Computed values

* BiInSe3, 2D form: DFT-PBEsol (remark: doubtful) electron affinity 4.6 eV
* RbScTi2O6 in I-42m, at 10 GPa: DFT (r2SCAN) change in volume -4.618 %
* Pb2TiRuO6 in I4/m, tetragonal, [001] axis strained uniaxially by +0.8%: DFT (r2SCAN) volume 12 Å³ per atom
* Al2B3N5 in R3m, rhombohedral, [0001] axis strained uniaxially by -1.5%: DFT-PBE calculated smallest direct gap 3.807 eV